Calculated properties

Crystal, Symmetry, Case, Theory, Result, lab value
trigonal BaCu2MgP2, "P-3m1, #164", -, DFT (r2SCAN), softest optical mode frequency at q = 0 (negative if unstable) 82.39 cm-1, -
orthorhombic NbW3, "Immm, #71", P = 2 GPa, SevenNet-0 (machine-learned potential), softest optical mode frequency at q = 0 (negative if unstable) 79.89 cm-1, -
tetragonal Ru2TaV, "P4/mmm, #123", in the unit cell of ZrVRu2, DFT-PBEsol, softest optical mode frequency at q = 0 (negative if unstable) 54.53 cm-1, -
monoclinic O3W, "P21/c, #14", "[001], [010] shear strain component = +2.4%", hybrid DFT (HSE06), softest optical mode frequency at q = 0 (negative if unstable) 31.54 cm-1, -
cubic AuInPdTi, "F-43m, #216", -, DFT-PBEsol, softest optical mode frequency at q = 0 (negative if unstable) 84.44 cm-1, -
orthorhombic In2Y2Zr, "Immm, #71", -, DFT-PBEsol, softest optical mode frequency at q = 0 (negative if unstable) 38.57 cm-1; λ_ep 0.452; mean free path of electrons at 300 K 2.817 nm, -
orthorhombic Bi4S3Te3, "Pmn21, #31", -, PET-OMAD-S+D3(BJ) (machine-learned potential), softest optical mode frequency at q = 0 (negative if unstable) 21.95 cm-1, -
rhombohedral AlBiLiO6Sc, "R3, #146", -, DFT (r2SCAN), softest optical mode frequency at q = 0 (negative if unstable) 172.9 cm-1; one-third of the trace of the high-frequency dielectric tensor 4.597; direction-averaged n(0) 2.144, -
cubic Co2GeMn, "Fm-3m, #225", P = 7.5 GPa, DFT-PBEsol, softest optical mode frequency at q = 0 (negative if unstable) 238.1 cm-1, -
Al4SiC4, P63mc, +0.75% uniaxial strain along [11-20], DFT-PBEsol, softest optical mode frequency at q = 0 (negative if unstable) 80.45 cm-1; one-third of the trace of the high-frequency dielectric tensor 7.961; direction-averaged n(0) 2.821, -
SnFe3Ge2, P6/mmm, -1% uniaxial strain along [11-20], DFT-PBEsol, softest optical mode frequency at q = 0 (negative if unstable) 87.84 cm-1, -
orthorhombic O2Zr, "Pca21, #29", +0.5% (010) biaxial strain, DFT-PBEsol, softest optical mode frequency at q = 0 (negative if unstable) 123.5 cm-1; one-third of the trace of the high-frequency dielectric tensor 5.519; direction-averaged n(0) 2.349, "unstrained O2Zr (phase not stated): refractive index = 2.24; unstrained O2Zr (tetragonal, P42/nmc): electronic permittivity = 4.9 (average over directions)"